{"compound": "TiGeWO6", "space_group": "No. 9", "method": "r2SCANh, of the electrons alone, at long wavelengths", "birefringence Δn": 0.212, "n": 2.431}
{"compound": "AlTlSiO4", "space_group": "No. 62", "method": "r2SCAN meta-GGA", "bulk modulus B [GPa]": 64}
{"compound": "mercury cadmium zinc sulfide (HgCdZn2S4)", "space_group": "No. 121", "method": "r2SCAN meta-GGA", "cell volume per atom [Å^3/atom]": 22.4}
{"compound": "copper scandium selenide (Cu5Sc3Se7)", "space_group": "No. 143", "system": "temperature: 300, bands: hse06, carriers: electrons, doping: 19", "method": "strained cells' stresses (r2SCAN+rVV10)", "longitudinal modulus used as AMSET input [GPa]": 123}
{"compound": "iron vanadium fluoride (FeVF4)", "space_group": "No. 65", "method": "r2SCAN+U", "density ρ [g cm⁻³]": 4.10, "E_compound − E_competing phases [meV per atom]": 4}
{"compound": "SrMgMnO3", "space_group": "Imm2", "method": "r2SCAN+U", "formation energy per atom [eV per atom]": -2.65}
{"compound": "SnBa2SbO6", "space_group": "No. 160", "method": "r2SCAN+rVV10", "spectrally averaged (400–700 nm) volume-normalised absorption of a small nanosphere in water [μm² per μm³]": 13.3}
{"compound": "Au3SbS3", "space_group": "R3c", "method": "r2SCAN meta-GGA", "cell volume per atom [Å^3/atom]": 22.9}
{"compound": "zinc scandium oxide (ZnSc2O4)", "space_group": "No. 227", "system": "temperature: 300, mass of: Zn, mass: 200.0", "method": "Boltzmann equation in r2SCAN, with Zn's mass set to 200", "coherence fraction κ_C/(κ_P + κ_C) at 300 K from r2SCAN BTE calculations with one element's mass modified [%]": 5.69, "four-phonon contribution to the total scattering rate of heat-carrying phonons at 300 K with one element's mass modified (BTE, r2SCAN) [%]": 4.4, "mean free path Λ_50 at which the normalized cumulative κ_lat reaches 0.5 (r²SCAN BTE, one element's mass modified, T = 300 K) [nm]": 36.6, "lattice thermal conductivity along the a axis at 300 K from the Boltzmann transport equation in r2SCAN with the atomic mass of one element changed [W m⁻¹ K⁻¹]": 11.85, "b-axis lattice thermal conductivity at 300 K (BTE, r2SCAN) with the atomic mass of one element changed [W m⁻¹ K⁻¹]": 11.85, "c-axis lattice thermal conductivity at 300 K from the Boltzmann transport equation in r2SCAN with the atomic mass of one element altered [W m⁻¹ K⁻¹]": 11.85}
{"compound": "In2LiPTe2(001) surface", "space_group": "No. 119", "method": "r2SCAN+rVV10", "remark": "may be polar", "specific surface energy [J/m²]": 0.86}
{"compound": "Y2Si2O7", "space_group": "No. 11", "method": "DD-r2SCANH with spin-orbit coupling", "theoretical band-gap energy [eV]": 8.83}
{"compound": "LaAsO", "space_group": "No. 12", "method": "r2SCAN meta-GGA", "density ρ [g cm⁻³]": 6.02, "E_compound − E_competing phases [meV per atom]": 174, "atomisation energy per atom [eV per atom]": 5.57, "total DOS at the Fermi energy [per eV per atom]": 0.26}
{"compound": "lithium titanium nitride (LiTi2N3)", "space_group": "No. 71", "system": "(010)-oriented surface", "method": "r2SCAN meta-GGA", "specific surface energy [J/m²]": 1.07}
{"compound": "Cs6Ti2O7", "space_group": "P21/c", "system": "temperature: 300", "method": "Boltzmann equation in PET-MAD, on a structure that the potential relaxed and DFT didn't", "MLIP-predicted mean relative line width of the phonon modes at 300 K from the Peierls-Boltzmann equation [%]": 8.63}
{"compound": "scandium selenide (ScSe)", "space_group": "No. 194", "system": "spin-orbit: if heavy", "method": "r2SCAN meta-GGA", "line resistivity at 8 nm linewidth and 300 K (square cross-section, r2SCAN with any spin-orbit coupling correction) [uOhm cm]": 32.4}
{"compound": "scandium ruthenium carbide (Sc3RuC4)", "space_group": "No. 12", "method": "r2SCAN meta-GGA", "theoretical band-gap energy [eV]": 0.00}
{"compound": "TlGaTe2", "space_group": "I4/mcm", "method": "r2SCAN+rVV10", "magnetization M [μ_B/atom]": 0.00}
{"compound": "samarium vanadium oxide (Sm3VO7)", "space_group": "No. 14", "method": "r2SCAN meta-GGA", "G-modulus [GPa]": 54, "modulus of elasticity [GPa]": 142}
{"compound": "MgSn2Te3", "space_group": "P-3m1", "system": "(01-11) surface", "method": "r2SCAN+rVV10", "specific surface energy [J/m²]": 0.41}
{"compound": "thallium copper sulfide (TlCu3S2)", "space_group": "No. 164", "method": "HSE06 hybrid DFT", "theoretical minimum direct energy gap [eV]": 1.79}
{"compound": "IrAsSe", "space_group": "Pca21", "system": "no spin", "method": "r2SCAN+rVV10", "theoretical band-gap energy [eV]": 1.40}
{"compound": "InZn2PSe2", "space_group": "No. 160", "method": "r2SCAN+rVV10", "magnetization M [μ_B/atom]": 0.00}
{"compound": "Sc3PS3", "space_group": "No. 221", "method": "r2SCAN+rVV10", "theoretical band-gap energy [eV]": 0.00}
{"compound": "molybdenum technetium germanide (Mo2Tc5Ge2)", "space_group": "No. 139", "method": "r2SCAN meta-GGA", "formation energy per atom [eV per atom]": -0.06}
{"compound": "RhTe3", "space_group": "P21/c", "method": "r2SCAN+rVV10", "cell volume per atom [Å^3/atom]": 25.5}
{"compound": "aragonite-type PrBO3", "method": "HSE06 hybrid DFT", "density ρ [g cm⁻³]": 5.51, "E_compound − E_competing phases [meV per atom]": -84}
{"compound": "In2Si2O7", "space_group": "No. 227", "method": "r2SCAN meta-GGA", "magnetization M [μ_B/atom]": 0.00}
{"compound": "intermetallic FeZn3", "space_group": "No. 221", "method": "r2SCAN meta-GGA", "formation energy per atom [eV per atom]": -0.02}
{"compound": "Bi8PbSb4As3(0001) surface", "space_group": "No. 160", "method": "r2SCAN+rVV10", "specific surface energy [J/m²]": 0.35}
{"compound": "scandium zirconium oxide (Sc4Zr3O12)", "space_group": "No. 2", "method": "HSE06 hybrid DFT", "lattice thermal conductivity along the a axis at 300 K from the Boltzmann transport equation with HSE06 [W m⁻¹ K⁻¹]": 3.24, "BTE-calculated LTC along the b axis at 300 K using HSE06 [W m⁻¹ K⁻¹]": 3.52, "lattice part of the thermal conductivity parallel to c at 300 K (Boltzmann transport theory, HSE06 hybrid DFT) [W m⁻¹ K⁻¹]": 3.35, "Λ at κ_cum/κ_L = 0.5 (HSE06 phonon BTE, 300 K) [nm]": 39.4, "directionally averaged lattice thermal conductivity κ_L of the isotopically pure crystal at 300 K from the HSE06 phonon BTE [W m⁻¹ K⁻¹]": 3.45, "4-phonon scattering normalised by total scattering for heat-transporting modes at 300 K (phonon Boltzmann equation, HSE06 hybrid DFT) [%]": 14.5}
{"compound": "MgCo2O4", "space_group": "P2/m", "method": "HSE06 hybrid DFT", "theoretical minimum direct energy gap [eV]": 3.32}
{"compound": "Sc(C2H3O3N2)(OH)F", "space_group": "P21", "system": "gap: HSE06, wavelength: 589, thickness: 500", "method": "r2SCAN with independent particles and HSE06's gap, at long wavelengths", "static refractive index in the independent-particle approximation": 1.62, "long-wavelength birefringence in the independent-particle approximation": 0.176}